| crystal | system | theory | remark | theoretical electronic band gap of the thin slab prior to the step, with surface states included [eV] | pre-reaction highest occupied energy level of the slab with respect to vacuum [eV] | LUMO level of the slab before the etch step (E_vac = 0) [eV] | theoretical post-step slab gap (thin slab, incl. surface states, free of gaseous products) [eV] | highest occupied energy level of the slab relative to vacuum after the reaction step and removal of any gaseous product [eV] | slab LUMO energy vs. vacuum after reaction, with any gas-phase product removed [eV] |
|---|---|---|---|---|---|---|---|---|---|
| α-cristobalite SiO2(101) with 4.9 single silanols per nm² | etch step (*O)ZrF3 + H2O(g) → *OH + ZrF3(OH)(g) (H2O breaking the last Zr-O back bond; once the site has reacted with 2 HF; Zr in place of the reacting Si atom; the site also has a dative bond to *OH), 1.63 nm² cell | HSE06-D3(BJ)//r²SCAN+rVV10 | - | 7.63 | -9.45 | -1.82 | 7.46 | -8.80 | -1.34 |
| H-Si(100) surface (2×1, 1 H on each dimer atom) | etch step (*Si)2(*SiH)CH + F2(g) → (*Si)(*SiH)CHF + *SiF (F2 breaking the C-Si back bond; C in place of the reacting Si atom), lateral cell size: 1.18 nm² | HSE06-D3(BJ)//r²SCAN+rVV10 | its k-points omit Γ, so the gap may be too wide | 2.08 | -5.45 | -3.37 | 2.28 | -5.75 | -3.47 |